Computed values

Formula; Case; Functional; Remark; Result
vapor-phase reaction of the amidinate Ir(Me-amd)(CO)2 with CH3OH yielding IrH(Me-amd)(CH3O)(CO)2; Me-amd: N,N'-dimethylacetamidinate; transition-state theory with Eckart tunneling on r2SCAN-D4//ωB97X-D3(BJ); "the same calculation in ωB97M-V missed its lab check on rates; may be far slower at low pressure"; "log10 of the bimolecular rate constant in cm³/(molecule·s) at 100 °C (high-pressure limit) -31.9; log10 of the bimolecular rate constant in cm³/(molecule·s) at 200 °C (high-pressure limit) -28.4; log10 of the bimolecular rate constant in cm³/(molecule·s) at 300 °C (high-pressure limit) -26.0; log10 of the bimolecular rate constant in cm³/(molecule·s) at 400 °C (high-pressure limit) -24.3"
gas-phase ligand exchange MoHCp(CO)3 + Al(CH3)3 → Mo(CH3)Cp(CO)3 + AlH(CH3)2; -; transition-state theory with Eckart tunneling on ωB97M-V//ωB97X-D3(BJ); not checked against measurements; "log10 of the bimolecular rate constant in cm³/(molecule·s) at 100 °C (high-pressure limit) -40.1; log10 of the bimolecular rate constant in cm³/(molecule·s) at 200 °C (high-pressure limit) -34.9; log10 of the bimolecular rate constant in cm³/(molecule·s) at 300 °C (high-pressure limit) -31.4; log10 of the bimolecular rate constant in cm³/(molecule·s) at 400 °C (high-pressure limit) -29.0"
the gas-phase ligand exchange TiH(CH3)Cl2 + SiH4 → TiH2(CH3)Cl + SiH3Cl; -; transition-state theory with Eckart tunneling on r2SCAN-D4//ωB97X-D3(BJ); not checked against measurements; "log10 of the bimolecular rate constant in cm³/(molecule·s) at 100 °C (high-pressure limit) -28.5; log10 of the bimolecular rate constant in cm³/(molecule·s) at 200 °C (high-pressure limit) -25.3; log10 of the bimolecular rate constant in cm³/(molecule·s) at 300 °C (high-pressure limit) -23.2; log10 of the bimolecular rate constant in cm³/(molecule·s) at 400 °C (high-pressure limit) -21.7"
gas-phase ligand exchange Rh(EtCp)(chd) + AlCl3 → Rh(chd)Cl + Al(EtCp)Cl2; chd: 1,3-cyclohexadiene; transition-state theory with Eckart tunneling on PW6B95-D3(BJ)//ωB97X-D3(BJ); "not checked against measurements; in ωB97M-V at 300 °C it's limited by the products' separation, so only an upper bound; overstated, as the saddle lies below the reactants"; "log10 of the bimolecular rate constant in cm³/(molecule·s) at 100 °C (high-pressure limit) -25.7; log10 of the bimolecular rate constant in cm³/(molecule·s) at 200 °C (high-pressure limit) -22.0; log10 of the bimolecular rate constant in cm³/(molecule·s) at 300 °C (high-pressure limit) -19.6; log10 of the bimolecular rate constant in cm³/(molecule·s) at 400 °C (high-pressure limit) -17.9"
homogeneous gas reaction in which Ir(CH2CHCH2)(CO)2 oxidatively adds CH3CH2I to afford Ir(CH2CHCH2)(C2H5)I(CO)2; -; transition-state theory with Eckart tunneling on PBE0-D3(BJ)//ωB97X-D3(BJ); "the same calculation in ωB97M-V missed its lab check on rates; may be far slower at low pressure; backside and radical paths weren't searched"; "log10 of the bimolecular rate constant in cm³/(molecule·s) at 100 °C (high-pressure limit) -33.8; log10 of the bimolecular rate constant in cm³/(molecule·s) at 200 °C (high-pressure limit) -29.9; log10 of the bimolecular rate constant in cm³/(molecule·s) at 300 °C (high-pressure limit) -27.3; log10 of the bimolecular rate constant in cm³/(molecule·s) at 400 °C (high-pressure limit) -25.5"
gas-phase reaction AlCl2F + HCl → AlCl3 + HF; -; transition-state theory with Eckart tunneling on PW6B95-D3(BJ)//ωB97X-D3(BJ); "the same calculation in ωB97M-V missed its lab check on rates; overstated, as the saddle lies below the reactants"; "log10 of the bimolecular rate constant in cm³/(molecule·s) at 100 °C (high-pressure limit) -13.2; log10 of the bimolecular rate constant in cm³/(molecule·s) at 200 °C (high-pressure limit) -12.5; log10 of the bimolecular rate constant in cm³/(molecule·s) at 300 °C (high-pressure limit) -12.3; log10 of the bimolecular rate constant in cm³/(molecule·s) at 400 °C (high-pressure limit) -12.3"
gas-phase reaction HfCl3I + HI → HfCl2I2 + HCl; -; transition-state theory with Eckart tunneling on CCSD(T)//ωB97X-D3(BJ); "the same calculation in ωB97M-V missed its lab check on rates; its basis overbinds saddles with such heavy atoms, so the barrier is probably too low"; "log10 of the bimolecular rate constant in cm³/(molecule·s) at 100 °C (high-pressure limit) -18.6; log10 of the bimolecular rate constant in cm³/(molecule·s) at 200 °C (high-pressure limit) -17.4; log10 of the bimolecular rate constant in cm³/(molecule·s) at 300 °C (high-pressure limit) -16.6; log10 of the bimolecular rate constant in cm³/(molecule·s) at 400 °C (high-pressure limit) -16.0"
gas-phase OA reaction Rh(hfac)(CO)2 + NH3 ⟶ RhH(hfac)(NH2)(CO)2; hfac: hexafluoroacetylacetonate; transition-state theory with Eckart tunneling on r2SCAN-D4//ωB97X-D3(BJ); "the same calculation in ωB97M-V missed its lab check on rates; may be far slower at low pressure"; "log10 of the bimolecular rate constant in cm³/(molecule·s) at 100 °C (high-pressure limit) -33.0; log10 of the bimolecular rate constant in cm³/(molecule·s) at 200 °C (high-pressure limit) -28.8; log10 of the bimolecular rate constant in cm³/(molecule·s) at 300 °C (high-pressure limit) -26.1; log10 of the bimolecular rate constant in cm³/(molecule·s) at 400 °C (high-pressure limit) -24.1"
the gas-phase ligand exchange AlH(CH3)2 + SiCl(CH3)3 → AlH(CH3)Cl + Si(CH3)4; -; transition-state theory with Eckart tunneling on PBE0-D3(BJ)//ωB97X-D3(BJ); not checked against measurements; "log10 of the bimolecular rate constant in cm³/(molecule·s) at 100 °C (high-pressure limit) -27.0; log10 of the bimolecular rate constant in cm³/(molecule·s) at 200 °C (high-pressure limit) -24.6; log10 of the bimolecular rate constant in cm³/(molecule·s) at 300 °C (high-pressure limit) -22.9; log10 of the bimolecular rate constant in cm³/(molecule·s) at 400 °C (high-pressure limit) -21.8"
gas-phase abstraction Ru(CH3)Cp(CO)2 + NH2 → Ru(CH2)Cp(CO)2 + NH3; -; transition-state theory with Eckart tunneling on ωB97M-V//ωB97X-D3(BJ); not checked against measurements; "log10 of the bimolecular rate constant in cm³/(molecule·s) at 100 °C (high-pressure limit) -15.5; log10 of the bimolecular rate constant in cm³/(molecule·s) at 200 °C (high-pressure limit) -15.1; log10 of the bimolecular rate constant in cm³/(molecule·s) at 300 °C (high-pressure limit) -14.8; log10 of the bimolecular rate constant in cm³/(molecule·s) at 400 °C (high-pressure limit) -14.5"
gas-phase silylation Ni(Me-amd)2 + Si2H6 → Ni(Me-amd)(SiH3) + SiH3N(C(CH3)(NCH3))(CH3); Me-amd: N,N'-dimethylacetamidinate; transition-state theory with Eckart tunneling on ωB97M-V//ωB97X-D3(BJ); "not checked against measurements; needs a change of spin, so may be far slower; another path, which needs no crossing of spins, may set the rate; a far lower saddle may exist; another path may be far faster"; "log10 of the triplet-channel high-pressure limiting rate coefficient in cm³ molecule⁻¹ s⁻¹ at 100 °C -22.5; log10 of the triplet-channel high-pressure limiting rate coefficient in cm³ molecule⁻¹ s⁻¹ at 200 °C -20.8; log10 of the triplet-channel high-pressure limiting rate coefficient in cm³ molecule⁻¹ s⁻¹ at 300 °C -19.7; log10 of the triplet-channel high-pressure limiting rate coefficient in cm³ molecule⁻¹ s⁻¹ at 400 °C -18.8"
gas-phase formation of Ge(CH3)4 and AlH(CH3)2 from GeH(CH3)3 and Al(CH3)3 via ligand exchange; -; transition-state theory with Eckart tunneling on PBE0-D3(BJ)//ωB97X-D3(BJ); not checked against measurements; "log10 of the bimolecular rate constant in cm³/(molecule·s) at 100 °C (high-pressure limit) -28.0; log10 of the bimolecular rate constant in cm³/(molecule·s) at 200 °C (high-pressure limit) -25.2; log10 of the bimolecular rate constant in cm³/(molecule·s) at 300 °C (high-pressure limit) -23.4; log10 of the bimolecular rate constant in cm³/(molecule·s) at 400 °C (high-pressure limit) -22.1"
the gas-phase protolysis NbF5 + CH3CH2OH → Nb(CH3CH2O)F4 + HF; -; transition-state theory with Eckart tunneling on PW6B95-D3(BJ)//ωB97X-D3(BJ); "the same calculation in ωB97M-V missed its lab check on rates; overstated, as the saddle lies below the reactants"; "log10 of the bimolecular rate constant in cm³/(molecule·s) at 100 °C (high-pressure limit) -14.5; log10 of the bimolecular rate constant in cm³/(molecule·s) at 200 °C (high-pressure limit) -14.5; log10 of the bimolecular rate constant in cm³/(molecule·s) at 300 °C (high-pressure limit) -14.5; log10 of the bimolecular rate constant in cm³/(molecule·s) at 400 °C (high-pressure limit) -14.5"
gas-phase reaction InF3 + PH3 → In(PH2)F2 + HF; -; transition-state theory with Eckart tunneling on ωB97M-V//ωB97X-D3(BJ); this method missed its lab check on rates; "log10 of the bimolecular rate constant in cm³/(molecule·s) at 100 °C (high-pressure limit) -14.9; log10 of the bimolecular rate constant in cm³/(molecule·s) at 200 °C (high-pressure limit) -14.6; log10 of the bimolecular rate constant in cm³/(molecule·s) at 300 °C (high-pressure limit) -14.3; log10 of the bimolecular rate constant in cm³/(molecule·s) at 400 °C (high-pressure limit) -14.1"
homogeneous gas reaction in which Rh(CH2CHCH2)(CO)2 oxidatively adds SiHCl3 to afford RhH(CH2CHCH2)(SiCl3)(CO)2; -; transition-state theory with Eckart tunneling on r2SCAN-D4//ωB97X-D3(BJ); "the same calculation in ωB97M-V missed its lab check on rates; overstated, as the saddle lies below the reactants; may be far slower at low pressure"; "log10 of the bimolecular rate constant in cm³/(molecule·s) at 100 °C (high-pressure limit) -15.3; log10 of the bimolecular rate constant in cm³/(molecule·s) at 200 °C (high-pressure limit) -15.4; log10 of the bimolecular rate constant in cm³/(molecule·s) at 300 °C (high-pressure limit) -15.4; log10 of the bimolecular rate constant in cm³/(molecule·s) at 400 °C (high-pressure limit) -15.4"
the gas-phase addition MoO2Br2 + H2S → MoO(OH)(SH)Br2; -; transition-state theory with Eckart tunneling on ωB97M-V//ωB97X-D3(BJ); "not checked against measurements; may be far slower at low pressure"; "log10 of the bimolecular rate constant in cm³/(molecule·s) at 100 °C (high-pressure limit) -26.6; log10 of the bimolecular rate constant in cm³/(molecule·s) at 200 °C (high-pressure limit) -24.0; log10 of the bimolecular rate constant in cm³/(molecule·s) at 300 °C (high-pressure limit) -22.2; log10 of the bimolecular rate constant in cm³/(molecule·s) at 400 °C (high-pressure limit) -20.9"
gas-phase reaction NiCl2 + PH3 → Ni(PH2)Cl + HCl; -; transition-state theory with Eckart tunneling on r2SCAN-D4//ωB97X-D3(BJ); the same calculation in ωB97M-V missed its lab check on rates; "log10 of the bimolecular rate constant in cm³/(molecule·s) at 100 °C (high-pressure limit) -21.5; log10 of the bimolecular rate constant in cm³/(molecule·s) at 200 °C (high-pressure limit) -19.5; log10 of the bimolecular rate constant in cm³/(molecule·s) at 300 °C (high-pressure limit) -18.1; log10 of the bimolecular rate constant in cm³/(molecule·s) at 400 °C (high-pressure limit) -17.1"
the gas-phase ligand exchange IrCl(CO)3 + SiH3N(CH3)2 → Ir(N(CH3)2)(CO)3 + SiH3Cl; -; transition-state theory with Eckart tunneling on PBE0-D3(BJ)//ωB97X-D3(BJ); not checked against measurements; "log10 of the bimolecular rate constant in cm³/(molecule·s) at 100 °C (high-pressure limit) -21.5; log10 of the bimolecular rate constant in cm³/(molecule·s) at 200 °C (high-pressure limit) -20.4; log10 of the bimolecular rate constant in cm³/(molecule·s) at 300 °C (high-pressure limit) -19.6; log10 of the bimolecular rate constant in cm³/(molecule·s) at 400 °C (high-pressure limit) -19.0"
gas-phase silylation reaction NbBr5 + SiHCl3 → Nb(SiCl3)Br4 + HBr; -; transition-state theory with Eckart tunneling on PBE0-D3(BJ)//ωB97X-D3(BJ); not checked against measurements; "log10 of the bimolecular rate constant in cm³/(molecule·s) at 100 °C (high-pressure limit) -30.3; log10 of the bimolecular rate constant in cm³/(molecule·s) at 200 °C (high-pressure limit) -27.2; log10 of the bimolecular rate constant in cm³/(molecule·s) at 300 °C (high-pressure limit) -25.2; log10 of the bimolecular rate constant in cm³/(molecule·s) at 400 °C (high-pressure limit) -23.8"
the gas-phase protolysis SiCl2(NH2)2 + NH3 → SiCl(NH2)3 + HCl; -; transition-state theory with Eckart tunneling on PBE0-D3(BJ)//ωB97X-D3(BJ); the same calculation in ωB97M-V missed its lab check on rates; "log10 of the bimolecular rate constant in cm³/(molecule·s) at 100 °C (high-pressure limit) -14.7; log10 of the bimolecular rate constant in cm³/(molecule·s) at 200 °C (high-pressure limit) -14.0; log10 of the bimolecular rate constant in cm³/(molecule·s) at 300 °C (high-pressure limit) -13.9; log10 of the bimolecular rate constant in cm³/(molecule·s) at 400 °C (high-pressure limit) -13.8"
gas-phase addition Mo((CH3)3CN)2(N(CH3)2)2 + HCl → Mo((CH3)3CNH)((CH3)3CN)(N(CH3)2)2Cl; -; transition-state theory with Eckart tunneling on ωB97M-V//ωB97X-D3(BJ); "not checked against measurements; overstated, as the saddle lies below the reactants; may be far slower at low pressure"; "log10 of the bimolecular rate constant in cm³/(molecule·s) at 100 °C (high-pressure limit) -10.5; log10 of the bimolecular rate constant in cm³/(molecule·s) at 200 °C (high-pressure limit) -11.3; log10 of the bimolecular rate constant in cm³/(molecule·s) at 300 °C (high-pressure limit) -11.7; log10 of the bimolecular rate constant in cm³/(molecule·s) at 400 °C (high-pressure limit) -12.0"
the gas-phase abstraction TaCl5 + GeH3 → TaCl4 + GeH3Cl; -; transition-state theory with Eckart tunneling on ωB97M-V//ωB97X-D3(BJ); "not checked against measurements; overstated, as the saddle lies below the reactants; strong spin-orbit coupling is left out"; "log10 of the bimolecular rate constant in cm³/(molecule·s) at 100 °C (high-pressure limit) -11.1; log10 of the bimolecular rate constant in cm³/(molecule·s) at 200 °C (high-pressure limit) -11.6; log10 of the bimolecular rate constant in cm³/(molecule·s) at 300 °C (high-pressure limit) -12.0; log10 of the bimolecular rate constant in cm³/(molecule·s) at 400 °C (high-pressure limit) -12.2"
addition channel of the gas-phase WOF4 + H2S reaction leading to W(OH)(SH)F4; -; transition-state theory with Eckart tunneling on PBE0-D3(BJ)//ωB97X-D3(BJ); "not checked against measurements; may be far slower at low pressure"; "log10 of the bimolecular rate constant in cm³/(molecule·s) at 100 °C (high-pressure limit) -26.1; log10 of the bimolecular rate constant in cm³/(molecule·s) at 200 °C (high-pressure limit) -23.5; log10 of the bimolecular rate constant in cm³/(molecule·s) at 300 °C (high-pressure limit) -21.7; log10 of the bimolecular rate constant in cm³/(molecule·s) at 400 °C (high-pressure limit) -20.4"
gas-phase reaction WOF4 + PH3 → WO(PH2)F3 + HF; -; transition-state theory with Eckart tunneling on CCSD(T)//ωB97X-D3(BJ); "the same calculation in ωB97M-V missed its lab check on rates; its basis overbinds saddles with such heavy atoms, so the barrier is probably too low"; "log10 of the bimolecular rate constant in cm³/(molecule·s) at 100 °C (high-pressure limit) -29.9; log10 of the bimolecular rate constant in cm³/(molecule·s) at 200 °C (high-pressure limit) -26.4; log10 of the bimolecular rate constant in cm³/(molecule·s) at 300 °C (high-pressure limit) -24.1; log10 of the bimolecular rate constant in cm³/(molecule·s) at 400 °C (high-pressure limit) -22.4"
the gas-phase protolysis MoHCp2F + HF → MoCp2F2 + H2; -; transition-state theory with Eckart tunneling on PW6B95-D3(BJ)//ωB97X-D3(BJ); the same calculation in ωB97M-V missed its lab check on rates; "log10 of the bimolecular rate constant in cm³/(molecule·s) at 100 °C (high-pressure limit) -35.9; log10 of the bimolecular rate constant in cm³/(molecule·s) at 200 °C (high-pressure limit) -30.9; log10 of the bimolecular rate constant in cm³/(molecule·s) at 300 °C (high-pressure limit) -27.7; log10 of the bimolecular rate constant in cm³/(molecule·s) at 400 °C (high-pressure limit) -25.4"
homogeneous gas reaction in which RuCl4 oxidatively adds H2O to afford RuH(OH)Cl4; -; transition-state theory with Eckart tunneling on PBE0-D3(BJ)//ωB97X-D3(BJ); "the same calculation in ωB97M-V missed its lab check on rates; a ground state's spin is unsure; spin-contaminated; needs a change of spin, so may be far slower; may be far slower at low pressure; a path in another spin may be far faster"; "log10 of the triplet-channel high-pressure limiting rate coefficient in cm³ molecule⁻¹ s⁻¹ at 100 °C -46.1; log10 of the triplet-channel high-pressure limiting rate coefficient in cm³ molecule⁻¹ s⁻¹ at 200 °C -38.9; log10 of the triplet-channel high-pressure limiting rate coefficient in cm³ molecule⁻¹ s⁻¹ at 300 °C -34.1; log10 of the triplet-channel high-pressure limiting rate coefficient in cm³ molecule⁻¹ s⁻¹ at 400 °C -30.7"
homogeneous gas reaction Al(CH3)2Cl + NH2 → Al(CH2)(CH3)Cl + NH3 (abstraction route); -; transition-state theory with Eckart tunneling on PBE0-D3(BJ)//ωB97X-D3(BJ); overstated, as the saddle lies below the reactants; "log10 of the bimolecular rate constant in cm³/(molecule·s) at 100 °C (high-pressure limit) -9.2; log10 of the bimolecular rate constant in cm³/(molecule·s) at 200 °C (high-pressure limit) -9.4; log10 of the bimolecular rate constant in cm³/(molecule·s) at 300 °C (high-pressure limit) -9.7; log10 of the bimolecular rate constant in cm³/(molecule·s) at 400 °C (high-pressure limit) -10.1"
gas-phase reaction BF(CH3)2 + HF → BF2CH3 + CH4; -; transition-state theory with Eckart tunneling on PBE0-D3(BJ)//ωB97X-D3(BJ); the same calculation in ωB97M-V missed its lab check on rates; "log10 of the bimolecular rate constant in cm³/(molecule·s) at 100 °C (high-pressure limit) -24.5; log10 of the bimolecular rate constant in cm³/(molecule·s) at 200 °C (high-pressure limit) -22.1; log10 of the bimolecular rate constant in cm³/(molecule·s) at 300 °C (high-pressure limit) -20.5; log10 of the bimolecular rate constant in cm³/(molecule·s) at 400 °C (high-pressure limit) -19.3"
the gas-phase abstraction Ti(N(CH3)2)2Cl2 + OH → Ti(CH3NCH2)(N(CH3)2)Cl2 + H2O; -; transition-state theory with Eckart tunneling on ωB97M-V//ωB97X-D3(BJ); "not checked against measurements; in ωB97M-V at 300 °C it's limited by collisions, so only an upper bound; overstated, as the saddle lies below the reactants"; "log10 of the bimolecular rate constant in cm³/(molecule·s) at 100 °C (high-pressure limit) -9.3; log10 of the bimolecular rate constant in cm³/(molecule·s) at 200 °C (high-pressure limit) -9.2; log10 of the bimolecular rate constant in cm³/(molecule·s) at 300 °C (high-pressure limit) -9.2; log10 of the bimolecular rate constant in cm³/(molecule·s) at 400 °C (high-pressure limit) -9.1"
gas-phase formation of Ge(CH3)4 and Al(CH3)2Cl from GeCl(CH3)3 and Al(CH3)3 via ligand exchange; -; transition-state theory with Eckart tunneling on PW6B95-D3(BJ)//ωB97X-D3(BJ); not checked against measurements; "log10 of the bimolecular rate constant in cm³/(molecule·s) at 100 °C (high-pressure limit) -23.4; log10 of the bimolecular rate constant in cm³/(molecule·s) at 200 °C (high-pressure limit) -21.7; log10 of the bimolecular rate constant in cm³/(molecule·s) at 300 °C (high-pressure limit) -20.5; log10 of the bimolecular rate constant in cm³/(molecule·s) at 400 °C (high-pressure limit) -19.6"
gas-phase oxidative addition of CH3CH2I to the N,N'-dimethylacetamidinate complex Ir(Me-amd)(CO), forming Ir(Me-amd)(C2H5)I(CO); Me-amd: N,N'-dimethylacetamidinate; transition-state theory with Eckart tunneling on r2SCAN-D4//ωB97X-D3(BJ); "the same calculation in ωB97M-V missed its lab check on rates; overstated, as the saddle lies below the reactants; may be far slower at low pressure; backside and radical paths weren't searched"; "log10 of the bimolecular rate constant in cm³/(molecule·s) at 100 °C (high-pressure limit) -9.7; log10 of the bimolecular rate constant in cm³/(molecule·s) at 200 °C (high-pressure limit) -9.6; log10 of the bimolecular rate constant in cm³/(molecule·s) at 300 °C (high-pressure limit) -10.0; log10 of the bimolecular rate constant in cm³/(molecule·s) at 400 °C (high-pressure limit) -10.7"
homogeneous gas-phase step Rh(Me-amd)(CO)2 + NH2 ⟶ Rh(CH3NC(CH3)NCH2)(CO)2 + NH3, with Me-amd = N,N'-dimethylacetamidinate; Me-amd: N,N'-dimethylacetamidinate; transition-state theory with Eckart tunneling on r2SCAN-D4//ωB97X-D3(BJ); "not checked against measurements; overstated, as the saddle lies below the reactants"; "log10 of the bimolecular rate constant in cm³/(molecule·s) at 100 °C (high-pressure limit) -9.9; log10 of the bimolecular rate constant in cm³/(molecule·s) at 200 °C (high-pressure limit) -10.8; log10 of the bimolecular rate constant in cm³/(molecule·s) at 300 °C (high-pressure limit) -11.3; log10 of the bimolecular rate constant in cm³/(molecule·s) at 400 °C (high-pressure limit) -11.7"